According to ωB97M-V/SMD//B3LYP-D4, Ge–O bond cleavage in the germanium silicate cluster model GeF3–OSi(OH)3 by HF with H3O⁺ in aqueous solution (explicit solvation by 3 extra waters, 1 molar etchant in preassociated form, associative channel) (remark: this method missed its lab check) has an electronic energy of TS4 (H transfer) relative to the separated reactants of -97.3 kJ/mol, an electronic energy of the adduct formed as the fourth intermediate, taking the reactants at infinite separation as zero of -99.9 kJ/mol, a relative electronic energy of the Ge–O bond-breaking transition state TS5 (separated reactants as zero) of -76.7 kJ/mol and an electronic energy of the post-reactive complex measured from the reactants at infinite separation of -89.5 kJ/mol.